| Compound | Case | Theory | Remark | ⁶⁷Zn quadrupolar coupling constant C_Q [MHz] | Quadrupolar asymmetry parameter η_Q |
|---|---|---|---|---|---|
| a-InGaZnO4 (low density, 4.75 g/cc) | Zn atom (bonded to 4 O at 1.95 to 2.12 Å), quenched structure 6, no defects | r²SCAN | such values missed their lab check; a learned potential made the glass | 26.0 | 0.64 |